* dissociation of adsorbed N$_{2}$H$_{4}$ into adsorbed NH$_{2}$NH and H on CH$_{3}$-precovered Ru(0001) (5.9 CH$_{3}$ per nm²), periodic surface cell of 1.02 square nanometres: RPBE//rev-vdW-DF2 activation barrier from the adsorbed reactant 0.83 eV, reverse activation barrier from the separately adsorbed products 1.41 eV, energy of the transition state less that on the clean surface, both relative to the gas 0.41 eV